Simulation summary

formula	symmetry	functional	computed band-gap energy [eV]
MoF₅	#12	r2SCAN0	3.69